CdTe2 (Pa-3, #205) by LDA (remark: doubtful: the gap is so narrow that the bands may be inverted) -> electron effective mass 0.20 electron masses
Rb2PtC2 (P-3m1, #164) by TPSS -> electron effective mass 0.30 electron masses
ScIn2AlO6 (R3) by LDA -> electron effective mass 0.34 electron masses
TiSn2S5Se (P3m1, #156), in the HfSn2S5Se lattice by PBE+D3(BJ) (remark: doubtful: the gap is so narrow that the bands may be inverted) -> electron effective mass 0.46 electron masses
MgZn5O6 (Cm) by LDA -> electron effective mass 0.18 electron masses
GaLu3O6 (Cm, #8) by PBE -> electron effective mass 0.40 electron masses
ordered Hf0.25Zr0.75O2 (Pmmm, #47), under 9 GPa by optB88-vdW -> electron effective mass 0.80 electron masses
Pb3ZrTi2O9 (Pmm2, #25), (010) plane strained biaxially by +3% by r2SCAN (remark: doubtful) -> electron effective mass 1.30 electron masses
CdPbO2 (P4mm, #99) by PBE+D3(BJ) (remark: doubtful) -> electron effective mass 0.69 electron masses
KSbS2 (R-3m, #166) by LDA -> electron effective mass 0.23 electron masses
AsI3 (R-3, #148), under 2 GPa by LDA -> electron effective mass 0.32 electron masses
NaPSe2 (C2/m, #12) by PBE (remark: doubtful) -> electron effective mass 0.52 electron masses